Simulation summary

crystal & case & theory & remark & barrier to reach the tetragonal phase [meV per formula unit] \\
\hline
La-substituted polar orthorhombic ZrO2 with La on 6.25% of cation sites and 1.56% of the O sites vacant to compensate it & (001) film with ε_xx = ε_yy = -1% in the film plane, one Zr30La2O63 SQS supercell, all polar units switched together via the tetragonal phase & HSE06 on r²SCAN+rVV10 geometries & not checked against measurements; the reversed state isn't stable & 24.9 \\
polar orthorhombic (Pca21) ZrO2 with Ga on 12.5% of the cation sites and compensating vacancies on 3.12% of the O sites & (111) film at +2% biaxial strain, one quasi-random Zr28Ga4O62 cell, uniform polarization reversal through the tetragonal structure & r²SCAN+rVV10 & not checked against measurements; the polar phase is strongly distorted; the tetragonal structure is distorted; the reversed state isn't stable & 2.8 \\